- grossite Al4CaO7, (20-1)-oriented surface, outermost layer Al, subsurface 2 O: r2SCAN surface energy σ 1.2 J m-2
- AuPd2Sc4Zn (R-3m), (10-11)-oriented surface, outermost layer a half-occupied layer of Zn, subsurface Sc: r2SCAN surface energy σ 1.4 J m-2
- Al3GaO6 (R-3), (10-14)-oriented surface, outermost layer 4 O, subsurface GaAl3: r2SCAN surface energy σ 1.8 J m-2
- O12Ru2Y5 (C2/m), (11-2)-oriented surface, outermost layer O, subsurface RuO4: r2SCAN surface energy σ 1.1 J m-2
- UOSe (P4/nmm), (103) surface, ending in Se over U: r2SCAN surface energy σ 0.8 J m-2
- Sr4In2N (I41/amd), (103) surface, ending in 2 Sr over In: r2SCAN surface energy σ 0.7 J m-2
- orthorhombic In2Mo3O12, (010)-oriented surface, outermost layer 4 O, subsurface Mo and 2 Mo: r2SCAN surface energy σ 0.6 J m-2
- FLa5N4 (Immm), (013)-oriented surface, outermost layer a half-occupied layer of F, subsurface La: r2SCAN surface energy σ 1.1 J m-2
- AuGaV (P4/nmm), (100)-oriented surface, outermost layer a half-occupied layer of AuGaV, subsurface AuGaV: r2SCAN surface energy σ 1.5 J m-2
- C8H10Cl2MnN4O2 (C2/c), (110)-oriented surface, outermost layer Cl, subsurface a half-occupied layer of H and H: r²SCAN+rVV10 surface energy σ 0.2 J m-2
- RuNbO4 (I41md), (100) surface, ending in O over O and Ru2Nb2O4: r2SCAN surface energy σ 1.1 J m-2
- NbO2 (I41/amd), (103)-oriented surface, outermost layer NbO, subsurface O: r2SCAN surface energy σ 1.2 J m-2
- MgHg3Te4 (Pmn21), (010) surface, ending in Hg2Te2 over MgHgTe2: r²SCAN+rVV10 surface energy σ 0.2 J m-2
- Ba4ErO12Ru3 (Cm), (11-1)-oriented surface, outermost layer BaO, subsurface BaO3: r2SCAN surface energy σ 1.1 J m-2
- La5Ru2 (C2/c), (110)-oriented surface, outermost layer La, subsurface Ru: r2SCAN surface energy σ 0.8 J m-2
- CuDySi (P63/mmc), (10-12)-oriented surface, outermost layer CuSi, subsurface 2 Dy: r2SCAN surface energy σ 1.4 J m-2
- C5Y4 (Pbam), (100)-oriented surface, outermost layer Y, subsurface C: r2SCAN surface energy σ 1.4 J m-2
- CaGe2Sr (Pmc21), (010)-oriented surface, outermost layer SrGe, subsurface CaGe: r2SCAN surface energy σ 0.8 J m-2
- STa6 (P-1), (010)-oriented surface, outermost layer Ta, subsurface Ta and S: r2SCAN surface energy σ 2.2 J m-2
- BS4SbSn (P21), (10-1)-oriented surface, outermost layer Sn, subsurface S: r²SCAN+rVV10 surface energy σ 0.2 J m-2
- C6Cs2N9Na (P63/m), (21-30)-oriented surface, outermost layer 0.5 N (out of NaN), subsurface C, 2 N (out of CN2), C, a half-occupied layer of N, Cs, C (out of CN2), N, NaN0.5 (out of NaN) and N: r2SCAN surface energy σ 0.2 J m-2
- BaIr2In9 (P6/mmm), (0001) surface, ending in half a plane of In over BaIr2In3: r2SCAN surface energy σ 0.8 J m-2
- KY(SeO3)2 (Pnma), (001) surface, ending in 2 O over Se and Y: r2SCAN surface energy σ 0.4 J m-2
- Dy2S5Zr (Pnma), (110)-oriented surface, outermost layer S, subsurface 2 S: r2SCAN surface energy σ 0.8 J m-2
- BaS (Pm-3m), (211)-oriented surface, outermost layer a half-occupied layer of BaS, subsurface BaS: r²SCAN+rVV10 surface energy σ 0.6 J m-2
- Au3TaTe4 (P-43m), (100)-oriented surface, outermost layer a half-occupied layer of Au, subsurface 2 Te: r²SCAN+rVV10 surface energy σ 0.4 J m-2
- BrNd3S8Si2 (C2/c), (001)-oriented surface, outermost layer Si, subsurface S: r2SCAN surface energy σ 0.6 J m-2
- InK2NaSb2 (Cmce), (010)-oriented surface, outermost layer K, subsurface Sb: r²SCAN+rVV10 surface energy σ 0.2 J m-2
- Ca4PNSe (Cmcm), (010) surface, ending in Ca over Ca and PSe: r2SCAN surface energy σ 0.6 J m-2
- rhombohedral CoLa2MnO6, (10-14)-oriented surface, outermost layer O, subsurface O and La2CoMnO2: r²SCAN+U surface energy σ 1.3 J m-2
- Co5Ni4 (I4/mmm), (301)-oriented surface, outermost layer Co5Ni4, subsurface Co5Ni4: r2SCAN surface energy σ 2.3 J m-2
- Cu2InY2 (P4/mbm), (110)-oriented surface, outermost layer a half-occupied layer of In, subsurface Y: r2SCAN surface energy σ 1.4 J m-2